## Sn2PTe (R-3m, No. 166)
r²SCAN+rVV10 results
nearest-neighbour bond length d(Sn–P): 2.82 Å
nearest-neighbour bond length d(Sn–Te): 3.11 Å

## Mg3RhPd (Cmcm)
r2SCAN results
interband contribution to ε_2 at 3 eV: 8.9
interband contribution to ε_2 at 5 eV: 4.6

## Li8PoO6 (R-3, No. 148)
r²SCAN shifted to the HSE06 gap results
static index of refraction (electronic only): 1.94
clamped-ion dielectric permittivity ε(∞): 3.75
n at 589 nm: 1.99
long-wavelength Δn: 0.047
refractive-index anisotropy at 589 nm: 0.046
Abbe number: 23

## Sc4CoRu2Ga (R-3m, No. 166)
r2SCAN results
electron occupation of the 3d subshell per scandium atom: 1.9
E_F-referenced center of mass of the occupied Sc 3d partial DOS: -1.92 eV
electron occupation of the 3d subshell per cobalt atom: 7.9
E_F-referenced center of mass of the occupied Co 3d partial DOS: -1.81 eV
electron occupation of the 4d subshell per ruthenium atom: 7.5
E_F-referenced center of mass of the occupied Ru 4d partial DOS: -2.02 eV

## CrZrVO6 (P42nm, No. 102)
r²SCAN+U results
magnetization: 0.36 T

## Li6VAt8 (Fm-3m, No. 225)
r²SCAN+rVV10 results
nearest-neighbour bond length d(V–At): 2.98 Å
nearest-neighbour bond length d(Li–At): 3.06 Å

## CsGeNbS5 (P-1, No. 2)
HSE06 results
theoretical smallest direct band-gap energy E_g,dir: 1.64 eV
theoretical E_g (with SOC): 1.63 eV

## HfCo4Rh (F-43m, No. 216)
r2SCAN results
interband contribution to ε_2 at 0.5 eV: 95
interband contribution to ε_2 at 0.75 eV: 81
interband contribution to ε_2 at 1 eV: 76
interband contribution to ε_2 at 1.25 eV: 44
interband contribution to ε_2 at 1.5 eV: 34
interband contribution to ε_2 at 2 eV: 19

## K2CdGeSe4 (I-42m, No. 121)
r²SCAN+rVV10 shifted to the HSE06 gap results
static index of refraction (electronic only): 2.32
clamped-ion dielectric permittivity ε(∞): 5.38
n at 589 nm: 2.46
long-wavelength Δn: 0.203
refractive-index anisotropy at 589 nm: 0.240
Abbe number: 12

## Be2ZnH6 (Ibam, No. 72)
r²SCAN with spin–orbit coupling results
spin-splitting energy ΔE (VB): 0.00 meV
valence-band linear Rashba/Dresselhaus spin-splitting coefficient: 0.00 eV Å
SOC-induced conduction-band spin splitting: 0.00 meV
CB spin-splitting coefficient α: 0.00 eV Å

## BaRhIn6 (P4/mmm, No. 123)
r2SCAN results
bulk elastic modulus: 58 GPa

## Rb2UOS3 (Immm)
r²SCAN+rVV10 results
zz component of the Rb electric-field-gradient tensor in its principal axis system: -2.10 ×10²¹ V/m²
(V_xx − V_yy)/V_zz at the Rb site: 0.49
magnitude of C_Q(Rb): 6.78 MHz
highest zero-field quadrupole resonance frequency of the Rb nuclei: 3.52 MHz
zz component of the U electric-field-gradient tensor in its principal axis system: -28.3 ×10²¹ V/m²
(V_xx − V_yy)/V_zz at the U site: 0.88

## Dy3CuGeSe7 (P63, No. 173)
r²SCAN shifted to the HSE06 gap results
remark: 4f levels left out
theoretical offset of the absorption onset above the band gap: 0.32 eV
direct optical absorption onset E_onset at 10 μm⁻¹: 2.98 eV
direct absorption coefficient at 589 nm: 0.015 per μm
ideal solar cell efficiency for a 0.5 μm thick absorber with direct absorption only: 13.4 %

## CaLaIrO6 (P-31c)
r2SCAN results
Fermi-level DOS projected onto Ca 3d orbitals (per eV per Ca atom): 0.047
Fermi-level DOS projected onto La 5d orbitals (per eV per La atom): 0.049
Fermi-level DOS projected onto La 4f orbitals (per eV per La atom): 0.058
Fermi-level DOS projected onto Ir 5d orbitals (per eV per Ir atom): 1.49
Fermi-level DOS projected onto O 2p orbitals (per eV per O atom): 0.45

## elpasolite Cs2NaLuCl6 (Fm-3m)
r²SCAN+rVV10 results
hull distance: 0.0 meV atom⁻¹
cohesive energy per atom: 4.04 eV/atom
ρ: 3.83 g cm⁻³

## AgMnBrCl6 (C2, No. 5)
r²SCAN+U+rVV10 results
mean Bader basin volume V_Bader of Ag: 16.7 Å3
mean Bader basin volume V_Bader of Mn: 9.5 Å3
mean Bader basin volume V_Bader of Br: 33.5 Å3
mean Bader basin volume V_Bader of Cl: 28.4 Å3

## Co2MnFe3(PO4)6 (R3, No. 146)
r²SCAN+U results
V/N: 12 Å³/atom

## UCoH6 (R-3m, No. 166)
r2SCAN results
V/N: 8 Å³/atom

## La2Pd3PtGa2 (P3m1, No. 156)
r2SCAN results
average Bader charge of La: 1.58 e
average Bader charge of Pd: -0.81 e
average Bader charge of Pt: -1.28 e
average Bader charge of Ga: 0.27 e

## Ti3Ni5 (P4/mmm)
r2SCAN results
real part of the dielectric function at 633 nm: 19
ε″(633 nm): 21

## RbCuVTe3 (P21/m, No. 11)
r²SCAN+rVV10 results
m*_h,b: 2.3 m_e
effective mass of holes at 3° to the c-axis: 3.4 m_e
hole effective mass at 3° from the normal to the bc plane: 19 m_e

## NbSeS (P-6m2)
r²SCAN+rVV10 results
formation energy: -1.1 eV/atom

## Ca2CrO3(PO4) (Cm, No. 8)
r²SCAN+U results
magnetic moment per atom: 0.1 μB/atom

## MnInF5 (C2/c, No. 15)
r²SCAN+U results
zz component of the Mn electric-field-gradient tensor in its principal axis system: -5.66 ×10²¹ V/m²
(V_xx − V_yy)/V_zz at the Mn site: 0.29
magnitude of C_Q(Mn): 45.2 MHz
highest zero-field quadrupole resonance frequency of the Mn nuclei: 13.3 MHz
zz component of the In electric-field-gradient tensor in its principal axis system: 9.55 ×10²¹ V/m²
(V_xx − V_yy)/V_zz at the In site: 0.34

## Y8GeP3Te3 (R-3m, No. 166)
r²SCAN+rVV10 results
theoretical E_g (with SOC): 0.00 eV

## Eu5Si3H (I422, No. 97)
r2SCAN results
modulus of elasticity in shear: 29.7 GPa
Young's modulus: 72.5 GPa
Poisson coefficient: 0.22
ρ: 6.20 g cm⁻³
bulk modulus B: 42.8 GPa
universal anisotropy factor A_U: 0.31

## W2O2(PO4)(P2O7) (P-1, No. 2)
HSE06 results
theoretical smallest direct band-gap energy E_g,dir: 1.00 eV

## AuSn (Fddd)
r2SCAN results
interband contribution to ε_2 at 3 eV: 7.5
interband contribution to ε_2 at 5 eV: 3.7

## Cu2InAlTe4 (I-4, No. 82)
r²SCAN+rVV10 results
stiffness matrix element C11: 75.9 GPa
stiffness matrix element C12: 45.1 GPa
stiffness matrix element C13: 45.2 GPa
stiffness matrix element C33: 74.5 GPa
stiffness matrix element C44: 32.6 GPa
stiffness matrix element C66: 32.6 GPa

## Gd2Mg3Ni2 (Cmmm, No. 65)
r2SCAN results
plasma frequency: 3.47 eV
root-mean-square Fermi velocity: 4.18 ×10⁵ m/s
resistivity–mean free path product (ρλ): 18.7 ×10⁻¹⁶ Ω m²
minimum unscreened plasma frequency: 2.66 eV
maximum plasma frequency: 3.87 eV
best-axis ρλ: 15.5 ×10⁻¹⁶ Ω m²

## NiRuAs6 (C2/m, No. 12)
r2SCAN results
average Bader charge of Ni: 0.12 e
average Bader charge of Ru: 0.00 e
average Bader charge of As: -0.02 e

## Ba2CaWN4 (Fddd, No. 70)
r2SCAN results
theoretical logarithmic volume derivative of the minimum direct bandgap: -0.40 eV
bulk modulus B: 83.3 GPa